In8PAs6Sb (Cm), neutral In vacancy (site 3 of 8), 32-atom cell, from the pure elements / DFT-r2SCAN (remark: doubtful) / defect formation enthalpy ΔHf 3.80 eV
tetragonal AgCd2AlTe4 (No. 121), phosphorus-on-tellurium substitution, 1 out of 16 / DFT-HSE06 / computed largest eigenvalue gap in the neighborhood of the Fermi level 1.706 eV / computed HOMO-LUMO energy gap ΔEHL 0.000 eV
tetragonal Y5Zn (No. 123) / PET-OMAD-S (machine-learned potential) / lowest Γ-point phonon frequency excluding acoustic modes (imaginary reported as negative) 61.38 1/cm
monoclinic Sc6SiS5 (No. 12) / DFT-HSE06 (remark: doubtful: it includes the strain energy of another functional's geometry) / ΔEf -1.87 eV atom⁻¹